crystal; space group; system; theory; remark; theoretical band gap [eV]; experiment
Mg2 P4 Pb1 Si1; I-4; -; HSE; -; 1.64; -
Cr1 Mo1 N4 V2; P3m1; (11-20) facet, 6.8-Å-thick slab; BEEF-vdW; -; 0.00; -
C1 Ge4; C2/m; (110) facet, 14.4-Å-thick slab; HSE; -; 0.33; -
ordered Hf0.6Ti0.4S2; C2/m; -; HSE06+D3(BJ); -; 1.23; -
Pt3 Si1; Pnma; (100) facet, 13.8-Å-thick slab; HSEsol; -; 0.00; -
Co1 P2 Ru1 Sc1; I-4m2; (100) facet, 5.7-Å-thick slab; HSE; -; 0.00; -
ordered MoSe0.5S1.5; -; nanosheet; GW (G0W0 from PBE); -; 2.50; -
La2YNi; P4mm; (110) surface, 4.9 Å film; HSE; -; 0.00; -
Co5 Mo1 Pt6; Immm; (001) facet, 5.7-Å-thick slab; r²SCAN; doubtful; 0.00; -
NiCu3; I4/mmm; -; HISS; -; 0.00; Cu0.75Ni0.25 (alloy, Fm-3m): band gap = 0 eV (metallic, no gap)
Cd3 Pb1 Se2 Sn1 Te3; C2; -; HSE; -; 0.41; -
ordered Ga0.75Al0.25P0.5Sb0.25As0.25; P1; -; GGA-PBEsol; -; 0.25; -
SrMg2P2; P-3m1; (11-20) surface, 10.7 Å film; r²SCAN; -; 1.76; -
BiBr3; P21/c; sheet, 1 layer; r2SCAN+D3(BJ); -; 3.38; -
GdPdTl; P-62m; (10-10) surface, 6.7 Å film; GGA-PBEsol; -; 0.00; -
Ag1 Cu1 F6; R-3; (11-20) facet, 7.9-Å-thick slab; HISS; -; 2.20; -